MgZnGa [P-6m2], (11-20) surface, 6.5 Å film | PBEsol+D3(BJ) | vacuum work function: 4.20 eV
CrS$_3$Th [Pnma] | rVV10+SOC (remark: not the ground state) | magnetic moment per atom: 0.41 Bohr magnetons per atom
AsSb$_3$Sc$_6$Se$_2$ [C2/m] | PET-OMat-S (machine-learned potential) | average volume per atom: 23.0 Å³/atom
ScZn$_2$(10$\bar{1}$0) slab [P6$_3$/mmc], d$_{slab}$ = 4.5 Å | r²SCAN | DOS within ~0.2 eV of E$_F$: 0.889 states/eV per atom